Calculated properties

* Fe3Si(110)/AgInS2(110) interface: r2SCAN+rVV10 with HSE06 band edges (remark: this method failed a lab check: a barrier's change between two metals on one substrate) electron barrier height -0.263 eV, hole barrier height 1.72 eV
* monolayer ZrSe3/Tl(0001) interface: r2SCAN+rVV10 with HSE06 band edges (remark: the sheet didn't stay whole; this method failed a lab check: a barrier's change between two contacts, against spectra) electron barrier height 0.442 eV, hole barrier height 0.782 eV
* HfSi2(021)/CaAgP(10-10) interface: r2SCAN+rVV10 with HSE06 band edges (remark: this method failed a lab check: a barrier's change between two metals on one substrate) electron barrier height -0.129 eV, hole barrier height 0.271 eV
* Fd-3m YPt2(100) on I41/a CaMoO4(001): r2SCAN+rVV10 with HSE06 band edges (remark: this method failed a lab check: a barrier's change between two metals on one substrate) electron barrier height 0.438 eV, hole barrier height 4.38 eV
* Cu/BeTe(110) metal-semiconductor junction: r2SCAN with HSE06 band edges (remark: this method failed a lab check: a barrier's change between two contacts on one III–V crystal; this method failed a lab check: a barrier's change between two nitrides or other such compounds on Si or Ge) electron barrier height 1.77 eV, hole barrier height 0.637 eV
* hexagonal C(0001)/AlInAs2(100) [zincblende (110)] interface: r2SCAN+rVV10 with HSE06 band edges (remark: this method failed a lab check: a barrier's change between two metals on one substrate) electron barrier height 0.468 eV, hole barrier height 0.930 eV
* P-6m2 MoP(0001) on Pa-3 RuS2(100): r2SCAN+rVV10 with HSE06 band edges (remark: this method failed a lab check: a barrier's change between two metals on one substrate) electron barrier height 0.130 eV, hole barrier height 1.62 eV
* SrAg5(10-10)/Pr2O2S(0001) interface: r2SCAN+rVV10 with HSE06 band edges (remark: this method failed a lab check: a barrier's change between two metals on one substrate; 4f levels left out) electron barrier height 0.698 eV, hole barrier height 3.18 eV
* Pt2Ge/InAlAs2(110) metal-semiconductor junction: r2SCAN with HSE06 band edges (remark: this method failed a lab check: a barrier's change between two contacts on one III–V crystal; this method failed a lab check: a barrier's change between two nitrides or other such compounds on Si or Ge) electron barrier height 0.630 eV, hole barrier height 0.730 eV
* MnAl(001)/SrBi2Ta2O9(100) interface: r2SCAN+rVV10 with HSE06 band edges (remark: this method failed a lab check: a barrier's change between two metals on one substrate) electron barrier height 0.434 eV, hole barrier height 3.30 eV
* YSe(100)/Li2Se(110) interface: r2SCAN+rVV10 with HSE06 band edges (remark: this method failed a lab check: a barrier's change between two metals on one substrate) electron barrier height 0.630 eV, hole barrier height 3.05 eV
* Nb(110)/LaOS(110) interface: r2SCAN+rVV10 with HSE06 band edges (remark: this method failed a lab check: a barrier's change between two metals on one substrate) electron barrier height 1.06 eV, hole barrier height 1.46 eV